{"compound": "Au4Cu", "space_group": "#139", "system": "(101)-oriented surface, 5.7 Å thick", "method": "r²SCAN", "work function [eV]": 4.98}
{"compound": "Sr5Zn2", "space_group": "#15", "system": "(100)-oriented surface, 9.1 Å thick", "method": "r²SCAN", "work function [eV]": 2.50}
{"compound": "VPd2", "system": "(100)-oriented slab, thickness ≈ 12 Å", "method": "vdW-DF2", "work function [eV]": 4.81}
{"compound": "YZr4Ru5", "space_group": "P4/mmm", "system": "(101) surface, 9.6 Å film", "method": "HSE06", "work function [eV]": 3.38}
{"compound": "CaMgCu", "space_group": "#129", "system": "(100)-oriented surface, 16.9 Å thick", "method": "r2SCAN+D3(BJ)", "work function [eV]": 3.12}
{"compound": "HgAsP", "space_group": "#160", "system": "(11-20)-oriented surface, 20.3 Å thick", "method": "PBEsol", "remark": "doubtful: the cells may differ in a second way, such as a distortion that only some of them made, so their differences needn't come from the stated change", "work function [eV]": 4.91}
{"compound": "MgVRu2", "space_group": "P4/mmm", "system": "(110) surface, 4.2 Å film", "method": "optB88-vdW", "work function [eV]": 4.33}
{"compound": "WSnS4", "space_group": "#8", "system": "2D sheet, thickness of 2 layers", "method": "r²SCAN", "work function [eV]": 6.03}
{"compound": "D019 Ni3Al", "system": "(10-10)-oriented surface, 8.7 Å thick", "method": "mTASK", "remark": "doubtful", "work function [eV]": 4.25}
{"compound": "Zr2CrN3", "space_group": "#71", "system": "(010)-oriented surface, 9.0 Å thick", "method": "optPBE-vdW", "work function [eV]": 2.94}
{"compound": "CaCu2Al", "system": "(11-20)-oriented slab, thickness ≈ 10 Å", "method": "rev-vdW-DF2", "work function [eV]": 3.98}
{"compound": "Pd8Zn3P2", "space_group": "Cmmm", "system": "(110) surface, 13.0 Å film", "method": "PBEsol", "work function [eV]": 4.70}
{"compound": "La2Ni2Ga", "space_group": "#15", "system": "(010)-oriented surface, 8.2 Å thick", "method": "r²SCAN", "work function [eV]": 2.99}
{"compound": "ZnBr2", "system": "neutral bromine vacancy (VBr) in a sheet, 36-atom supercell", "method": "r2SCAN+D3(BJ)-ATM", "work function [eV]": 3.39}
{"compound": "Ti3CN2", "space_group": "#63", "system": "(010)-oriented surface, 12.7 Å thick", "method": "r²SCAN", "work function [eV]": 3.31}
{"compound": "Sr2NiCu", "space_group": "#160", "system": "(11-20)-oriented surface, 8.3 Å thick", "method": "PBEsol", "work function [eV]": 2.83}